Si(100)-(2×1) surface made up of H–Si–Si–NH₂ dimers with all NH₂ groups on one side of the row, band of the Si-N stretch of NH bonded to Mo and Si (mixed with the Mo-N stretch of NH bonded to Mo and Si; the higher in wavenumber of 2 such; one mode per cell) at the reacting site after the step N-H* + MoO2Cl2 → N-MoO2Cl* + HCl, 1.2 nm² cell | r²SCAN+rVV10 (remark: the product may have lower forms) | wave number (harmonic): 848 1/cm
zinc-blende InP [F-43m], P on In's site next to S on P's site, charge +1, C3v symmetry, local vibrational mode: the 4th highest of 6 found about its light atoms, mostly of atoms other than the defect's P and S, in a phonon gap | DFT (r2SCAN) (remark: its lab check passed, but had no case like this; further local modes may be missing) | wave number within the harmonic approximation: 267 1/cm